First-principles data

## substitutional magnesium on an titanium site in a-TiB2, mean of the per-site values
RPBE on r2SCAN geometries results
remark: not checked against measurements; a learned potential made the glass
substitution energy with bulk Mg and bulk Ti as reference states: 2.07 eV

## amorphous In-Ga-Zn-O (In:Ga:Zn = 3:2:1), O atom (bonded to 2 In and 1 Ga; 3.76 Å from the defect) at interstitial H (charge -1; as H on metal; nearest metals Ga at 1.7 Å, Ga at 1.9 Å, Ga at 2.8 Å, Ga at 2.9 Å and In at 3.3 Å)
r²SCAN results
remark: such values missed their lab check; a learned potential made the glass; usually not the lowest form at this charge
¹⁷O NMR quadrupolar coupling parameter C_Q: 5.73 MHz
EFG asymmetry parameter η: 0.51

## ZrCp(NMe2)3 adsorbed on aminated monoclinic HfO2(001), with 3.8 bridging NH2 and 3.8 bridging OH per nm², adsorbed without dissociation, 0.95/nm²
RPBE-D3//r2SCAN+rVV10 results
remark: not checked against measurements; the surface is metastable, as it has a lower form
electronic adsorption energy ΔE_ads, exothermic negative: -1.15 eV

## AlN, pair made of a N interstitial and Y at the Al position, charge 0, spin 1/2, about Cs symmetry, nucleus: Al with 4 N at 1.85 to 1.90 Å, 4.41 Å from the atom with the most spin, mean of 2 alike
HSE06 results
remark: the isotropic part lacks core polarization
principal ²⁷Al hyperfine coupling of smallest magnitude: 1.99 MHz
principal ²⁷Al hyperfine coupling of second-largest magnitude: 2.08 MHz
largest-magnitude principal component of A(²⁷Al): 3.50 MHz

## ZnSe, selenium divacancy, ground-state configuration in each charge state
HSE06 results
remark: not checked against measurements
defect level E(+2/0) − Ev, hydrostatic strain with ΔV/V₀ = +1.5%: 1.631 eV
defect level (+2/0) above Ev with -2% biaxial strain in the (001) plane, in the energetically preferred orientation: 1.408 eV
defect level (+2/0) above Ev with +2% biaxial strain in the (001) plane, in the energetically preferred orientation: 1.563 eV
Fermi level above EV at which the stable charge state changes between +2 and 0, for the lowest-energy defect orientation at -1% strain under uniaxial stress along [110]: 1.489 eV
Fermi level above EV at which the stable charge state changes between +2 and 0, for the lowest-energy defect orientation at +1% strain under uniaxial stress along [110]: 1.547 eV

## amorphous gallium zinc oxide with an atomic Ga:Zn ratio of 1:2, H on metal at an O vacancy holding one H (charge +1)
HSE06 on r2SCAN geometries results
remark: such values missed their lab check, which had only other elements; a learned potential made the glass; some sites include a lasting rearrangement of the glass
²H C_Q magnitude (mean of 21 sites): 0.067 MHz
smallest absolute ²H quadrupole coupling constant C_Q among 21 sites: 0.038 MHz
²H C_Q magnitude (max. of 21 sites): 0.092 MHz
SD (1σ) of abs(C_Q) for ²H over 21 sites: 0.013 MHz
mean absolute value of C_Q(H-2) over the 13 sites bonded to 1 Ga plus 1 Zn: 0.069 MHz
mean abs(C_Q) of ²H over 5 sites coordinated by 2 Zn: 0.057 MHz

## gaseous AlMe3(SMe2), name: (dimethyl sulfide)trimethylaluminium
G0W0@ωB97X-D3(BJ)//ωB97X-D3(BJ) results
BE of occupied level 1 (levels counted from the highest, degeneracies grouped): 9.3 eV

## hydroxylated bixbyite Y2O3(111) surface with 3.1 bridging OH groups per nm², surface O atom (bonded to H and 3 Y; 0.3 Å below the adsorbate-free surface's top heavy atom) beside reacted SiMe3Cl (split into C3H9Si (on O) and Cl (on Y)), at a coverage of 0.52/nm²
r2SCAN+rVV10 results
remark: other products may be lower
internuclear distance of the oxygen-hydrogen bond: 0.96 Å
minimum bond distance r_min(O–Y): 2.38 Å
maximum bond distance r_max(O–Y): 2.46 Å

## diamond-cubic Ge (Fd-3m), As on Ge's site next to Bi on Ge's site, in its lowest form at each charge
DD-r2SCAN results
remark: the pair may not be bound
Ω_rel for q = +2 with EF at the valence-band maximum: 21.5 Å3
relaxation volume for q = +2, EF at the CBM: 37.0 Å3
slope of defect formation energy vs. (001) biaxial tensile strain, charge state +2, Fermi level at VBM: -129 meV/%
strain sensitivity of the defect formation energy under [110] uniaxial tensile stress, signed minimum over orientations (q = +2, Fermi level at VBM): -65 meV/%
maximum strain derivative of the defect formation energy over orientations, uniaxial tension along [110], charge state +2, Fermi level at the VBM: -61 meV/%

## CH3CH2O coadsorbed with acac on Ru(0001) (acac preadsorbed at 2.5 nm⁻²), 1.59 nm² cell, acac: acetylacetonate
optB88-vdW//rev-vdW-DF2 results
remark: the same calculation in rev-vdW-DF2 missed its lab check on clean surfaces; an adsorbed state may be short-lived; the clean surface's cell may differ in width
change in adsorbate binding energy from the clean surface (positive = weakened, negative = strengthened): 0.19 eV

## reaction Mo(CH2CHCH2)Cp(CO)2* + H* → MoCp(CO)2* + CH3CHCH2* on Mo(110) precovered with 4.6 H per nm², slab area 1.75 × 10⁻¹⁴ cm² per cell
harmonic transition-state theory on optB88-vdW//rev-vdW-DF2 results
remark: the same calculation in rev-vdW-DF2 missed its lab check on clean surfaces' barriers; a bond is so stretched that an adsorbate may be little more than its pieces; an adsorbed state may be short-lived; a lower path, on which other bonds change too, may exist; the barrier may be too low, as DFT didn't follow the whole path; DFT didn't follow the whole path; may be too fast, as any rise to the separated fragments isn't counted
log10 of the forward rate constant in s⁻¹ at 200 °C, per site at unit coverages: 1.6
log10 of the forward rate constant in s⁻¹ at 300 °C, per site at unit coverages: 3.6
log10 of the forward rate constant in s⁻¹ at 400 °C, per site at unit coverages: 5.0

## Y-doped antipolar orthorhombic Pbca HfO2 with 12.5% Y on the cation sites and 3.12% charge-compensating O vacancies on the O sites, epitaxial constraint: polar phase (111), biaxial strain -2%, orientation of lowest energy for this phase, 1 SQS, Hf28Y4O62
HSE06 on r2SCAN+rVV10 geometries results
remark: not checked against measurements
shift of the highest occupied level from its position in the polar Pca2_1 film, using anion alignment: -0.07 eV
lowest unoccupied level relative to that of the polar Pca21 film, aligned at the anions: 0.11 eV

## the reaction RhCl(CO)2* → Rh(CO)2* + Cl* on Al/Rh-terminated RhAl(110) precovered with 5.9 CH3 per nm², 1.01 nm² cell
harmonic transition-state theory on r2SCAN+rVV10//rev-vdW-DF2 results
remark: the same calculation in rev-vdW-DF2 missed its lab check on clean surfaces' barriers; any barrier to entering the layer is left out; no saddle, as the path falls straight to the products; may be too fast, as any rise to the separated fragments isn't counted
base-10 logarithm of the reaction probability per incident gas molecule at 300 °C, if not blocked by the layer: 0.0

## single Sb adatom at a close-packed step on vicinal Ag(100)
transition-state theory on PBEsol with r2SCAN+rVV10's prefactor results
remark: the same calculation in r2SCAN+rVV10 missed its lab check on barriers; the prefactor is assumed, and may be tenfold off
rate constant k(25 °C) per path for descent of the step by the exchange mechanism: 510 s⁻¹
rate constant k(100 °C) per path for descent of the step by the exchange mechanism: 44000 s⁻¹
rate constant k(250 °C) per path for descent of the step by the exchange mechanism: 7.2e+06 s⁻¹
rate constant k(400 °C) per path for descent of the step by the exchange mechanism: 1.2e+08 s⁻¹

## As2Se3 in the amorphous state, one H2 molecule
transition-state theory on r2SCAN on r2SCAN+rVV10 geometries results
remark: not checked against measurements; a learned potential made the glass; uncertain by an order of magnitude or more; a real film may be far more permeable; in some cells a lower path may be missing, or the top is approximate, as no saddle converged
base-10 logarithm of the dilute-gas permeability P in mol/(m s Pa) at 25 °C, median across 5 cells: -24.5
base-10 logarithm of the dilute-gas permeability P in mol/(m s Pa) at 200 °C, median across 5 cells: -20.1
base-10 logarithm of the dilute-gas permeability P in mol/(m s Pa) at 400 °C, median across 5 cells: -17.8

## low quartz (SiO2), pair made of an interstitial Na atom and Al at the Si position, charge -1, spin 1/2, about C1 symmetry, nucleus: O with 2 Si at 1.59 to 1.71 Å, 1.71 Å from the atom with the most spin
PBEsol on HSE06 geometries results
remark: this charge is never the stable one
Fermi contact hyperfine coupling a_iso of ¹⁷O: -140 MHz
axial component of the ¹⁷O hyperfine tensor, (A∥ − A_iso)/2: -13.2 MHz
eQV_zz/h at the ¹⁷O nucleus: -4.12 MHz
∫(ρ↑ − ρ↓) dV over the atom's Voronoi cell: 0.109 electrons

## Cl_O defect in a-In-Ga-O (In/Ga = 1/2), O site with d(O–Ga) = 1.82 Å and d(O–In) = 2.10, 2.21 Å in the defect-free cell
HSE06 results
remark: a learned potential made the glass; not checked against measurements; one site in one model
Fermi level, counted upwards from the conduction band minimum, at which the ion takes two electrons and parts into a neutral O vacancy and a distant ion (charge +1): 0.72 eV

## cleavage of the Ta–O bond by aqueous HF2⁻ in the TaO(OH)2-OTaO(OH)2 cluster model of Ta2O5, explicit solvation by 4 further H2O, 1 mol dm⁻³ etchant, mechanism in which the metal first coordinates the new ligand
B3LYP-D4/C-PCM results
remark: this method missed its lab check; the metal has fewer neighbors than in many solids, so may react far more easily than its film; the metal may hold too few waters; ωB97M-V's barriers on metals are below measured ones; forms with a further bridge, which can be much lower, were left out
rise in G at 25 °C evaluated between the same two points as the ωB97M-V barrier: 52.5 kJ mol⁻¹

## (0001) face of 4H-SiC with one hydrogen atom bonded to every surface silicon atom, etch step (*C)3Si• + CH3Cl(g) → (*C)3SiCl + CH3(g) (the dangling bond taking Cl from CH3Cl), simulation box with 0.98 nm² in-plane area
r2SCAN+rVV10 results
remark: on the hexagonally stacked one of this polytype's two terraces
vacuum-aligned HOMO level of the starting slab: -5.37 eV
slab LUMO energy vs. vacuum before the reaction step: -3.63 eV
difference in outward supercell dipole between the transition state and the starting surface (TS minus surface): 0.29 e Å

## reaction Cu(P(CH3)3)(acac)* → Cu(CH3C(O)CHC(CH2)O)(P(CH3)3)* + H* on Al-terminated θ-CuAl2(001) precovered with 1.6 acac per nm², 1.83 nm² cell, acac: acetylacetonate
rev-vdW-DF2 results
remark: the surface itself rearranges
d(C–H) at the transition state for the bond being cleaved: 1.68 Å
absolute value of the transition-state imaginary frequency, frozen slab: 1232 1/cm
transition-state net Bader charge of the adsorbate: -3.72 e
change in forward activation energy on including zero-point energy: -0.20 eV

## Ge-terminated Si(001)-2×1, otherwise clean, reaction C3H7* → H* + C3H6(g) (β-hydride elimination; the group's β H atom goes to a surface Ge atom that is two bonds from its site) at the two atoms of one dimer (Ge-C3H7 and Ge-H), simulation box cross-sectional area: 2.36 nm2
r2SCAN+rVV10 results
remark: a state with two lone dangling bonds may have a lower, spin-polarized form; its k-points omit Γ, so the gap may be too wide
calculated E_LUMO − E_HOMO of the thin slab after the step (surface states counted, any volatile product removed): 0.79 eV

## Al (Fm-3m), randomly placed Hf atoms on Al sites, 12.0 per 100 lattice sites
LDA on PBEsol geometries results
density of states at the Fermi level: 0.46 states/(eV atom)

## a shorted capacitor of polar (Pca21) Hf0.5Zr0.5O2 (111) between Ru(0001) electrodes, 6 cation planes thick, ordered alloy, hcp Ru strained to fit the film, abrupt single-domain model, polarization counted from cubic fluorite, with Ge in place of all the outermost cations at its top interface, polarized away from the top interface, at the interface that the polarization points away from
r2SCAN+rVV10 results
remark: not checked against measurements; the film reconstructed here
N_contacts/A for O(film)–Ru(electrode): 15.5 per nm²
smallest interatomic separation between film-side O and electrode-side Ru: 2.00 Å
average O(film)–Ru(electrode) bond length: 2.10 Å
N_contacts/A for Ge(film)–Ru(electrode): 17.7 per nm²
smallest interatomic separation between film-side Ge and electrode-side Ru: 2.48 Å
average Ge(film)–Ru(electrode) bond length: 2.83 Å

## MoN (Pnma), P trapped at a vacancy of Mo, P coordinated by 3 N
r²SCAN results
closest P-N contact: 1.74 Å
distance from P to the nearest ideal Mo lattice site (vacant): 0.53 Å

## surface reaction Al(C2H5)F2_ads → Al(C2H5)F_ads + F_ads on RuAl(110), Al/Ru termination
rev-vdW-DF2 results
remark: this method puts whole depositions too far uphill
reaction energy with each species adsorbed separately: 0.58 eV

## amorphous In-Ga-Zn-O (In:Ga:Zn = 1:4:1), O atom (bonded to 1 In and 2 Ga; 2.97 Å from the defect) at an O vacancy holding two H (charge +2; as one H on metal and a hydroxyl; the missing O was bonded to 2 Ga and 1 Zn; nearest metals Ga at 1.9 Å, Ga at 2.2 Å, Zn at 2.6 Å, Ga at 3.0 Å and Ga at 3.6 Å)
HSE06 on r2SCAN geometries results
remark: such values missed their lab check; a learned potential made the glass
¹⁷O NMR quadrupolar coupling parameter C_Q: 5.52 MHz

## a bilayer of α-In2Se3-type Ga2S3 (fourfold side down) on α-In2Se3-type Ga2S3 (fourfold side up) sliding from AcBbA BaAcB to AcBbA CbBaC stacking, sites lettered from the bottom, anions in capitals
optB86b-vdW results
remark: not checked against measurements
peak interlayer shear stress (out of AcBbA CbBaC stacking): 335 MPa

## oxidation of the Ge–H bond in the SiGe cluster model Ge(SiH3)(OH)2–H by H2O2 in aqueous solution, stepwise oxidation mechanism, 3 additional explicit waters, etchant concentration 1 mol/L
ωB97M-V/SMD//B3LYP-D4 results
remark: this method missed its lab check; the change with temperature is unreliable; ωB97M-V's barriers for Ge and SiGe are far above those from measured etch rates
overall free-energy barrier ΔG‡ (80 °C, largest climb from the reactants or any earlier minimum): 159.7 kJ mol⁻¹
common logarithm of the transition-state theory (TST) rate per bond per second in 1 molar etchant at 80 °C: -10.7

## gaseous SiH(NH2)3, name: triaminosilane
G0W0@ωB97X-D3(BJ)//ωB97X-D3(BJ) results
BE of occupied level 7 (levels counted from the highest, degeneracies grouped): 16.3 eV
BE of occupied level 8 (levels counted from the highest, degeneracies grouped): 16.9 eV
BE of occupied level 9 (levels counted from the highest, degeneracies grouped): 17.9 eV

## Ni3Al (Pm-3m), P trapped at a vacancy of Ni, P next to 8 Ni and 4 Al, including the vacancy's formation, P taken from P2 gas, removed Ni referred to the pure element
RPBE on rescaled r2SCAN geometries results
remark: not checked against measurements; run without spin, though r2SCAN would give the crystal moments
dissolution energy neglecting zero-point vibrations: -1.56 eV
impurity solution energy after r2SCAN zero-point correction: -1.54 eV

## rhombohedral TiBaO3, Ru at the Ti position
r²SCAN results
shortest Ru–O separation, defect charge +4: 1.87 Å
ruthenium displacement from the lattice site in the +4 charge state: 0.12 Å
shortest Ru–O separation, defect charge +3: 1.88 Å
ruthenium displacement from the lattice site in the +3 charge state: 0.12 Å
shortest Ru–O separation, defect charge +2: 1.88 Å
ruthenium displacement from the lattice site in the +2 charge state: 0.14 Å

## MgO (Fm-3m), B on Mg's site next to Sc on Mg's site, charge -1, spin 1/2, about Cs symmetry, nucleus: Mg with 6 O at 2.05 to 2.12 Å, 3.31 Å from the atom with the most spin
DD-PBE0 on HSE06 geometries results
remark: the isotropic part lacks core polarization
²⁵Mg Fermi contact term a_iso: -3.55 MHz
anisotropic ²⁵Mg hyperfine coupling constant b (A∥ = a + 2b): -0.29 MHz